HSE06 gives B19 VPt in Pmma (+4.5% uniaxial strain along [001], other dimensions held) a density of states within about 0.2 eV of the Fermi level of 0.845 states/eV per atom, a mean Fermi velocity of 4.008 10⁵ m/s, an energy relative to the unstrained cell of 30.38 meV/atom and a uniaxial stress, positive in tension of 14.59 GPa.
r2SCAN+rVV10 predicts that intermetallic Rh₂Ni in Immm, no. 71 has a density of states within about 0.2 eV of the Fermi level of 1.611 states/eV per atom and a mean Fermi velocity of 2.782 10⁵ m/s.